compound & symmetry & system & observed & functional & remark & result \\
\hline
zincblende Si$_{0.5}$Ge$_{0.5}$ & No. 216 & sodium-on-silicon substitution, site fraction 1/27 & - & r²SCAN & doubtful & substitution energy E$_{sub}$ 2.67 eV \\
cubic Laves phase NpIr$_{2}$ & - & - & ordered moment = 0.6 μB (cubic Laves phase (MgCu2 type), for Np, neutron diffraction or Mössbauer) & PBEsol+D3(BJ) & - & near-Fermi-level density of states (DOS, window half-width ≈ 0.4 eV) 2.161 states/eV per atom; spin polarization near E$_{F}$ 63.00 %; highest spin magnetic moment among all atomic sites 3.280 μ_B \\
LaCu$_{7}$O$_{12}$ & No. 204 & cadmium-on-copper substitution (6-fold site), site fraction 1/14 & - & HSE06 & doubtful: the cells may be in different spin or electronic states, so their differences needn't come from the stated change & near-Fermi-level density of states (DOS, window half-width ≈ 0.4 eV) 0.165 states/eV per atom \\
Ga$_{2}$NP & No. 115 & neutral nitrogen monovacancy, 32-atom cell, chemical potentials of the pure elements & - & PET-OMat-S (machine-learned potential) & - & E$_{f}$ 2.28 eV \\
La$_{8}$AsTe$_{4}$S$_{3}$ & No. 166 & neutral arsenic on the sulfur site, 32-atom simulation cell & - & r²SCAN & - & mean outward relaxation of the nearest neighbours around the defect 0.051 Å; maximum host-atom displacement 0.060 Å \\
MgBe$_{2}$S$_{3}$ & No. 9 & (010) face, 10.9 Å thin film & - & PBEsol+D3(BJ) & - & ionization potential 6.09 eV \\
Ba$_{2}$Sr$_{2}$Se$_{3}$Te & No. 47 & - & - & r²SCAN & - & volume per atom 35.9 A^3/atom \\
Nb$_{4}$V$_{2}$Mo$_{3}$ & No. 164 & (10$\bar{1}$0) face, 3.9 Å thin film & - & HISS & - & workfunction 4.03 eV \\
MoTiV$_2$O$_8$ & Immm & - & - & PBEsol & - & enthalpy of formation -2.46 eV/atom \\
YSi2 & - & (110) film, about 8 Å thick, with La for the outermost Y & - & HSE06 & - & calculated energy gap 0.00 eV \\
Ta$_{2}$TiSiC$_{4}$ & No. 156 & (11$\bar{2}$0) face, 4.9 Å thin film & - & PBEsol & - & EA 4.19 eV \\
Ga$_{4}$NP$_{2}$As & No. 8 & selenium-on-phosphorus substitution (site 2 of 2), site fraction 1/8 & - & r²SCAN & - & lattice parameter along the a axis 12.35 Å; lattice parameter b 3.766 Å; lattice parameter c 6.482 Å; avg. dopant–NN distance (4 neighbors) 2.498 Å; relative change in volume per atom 1.485 % \\
Au$_{7}$Ag$_{3}$ & No. 2 & neutral silver on the gold site (site 1 of 4), Ag-rich environment, 30 atoms per supercell & - & r²SCAN & - & E$_{f}$ -0.16 eV \\
CaCu$_{9}$Cd$_{2}$ & No. 127 & (100) face, 4.1 Å thin film & - & LDA & - & workfunction 4.45 eV \\
Ti$_{6}$Ru$_{5}$Ir & No. 71 & - & - & MACE-MPA-0 (machine-learned potential) & - & volume per atom 14.6 A^3/atom \\
SrMn2F6 & C2/m & (010) surface, 6.1 Å film & - & HSE06 & not the ground state & EA 1.58 eV \\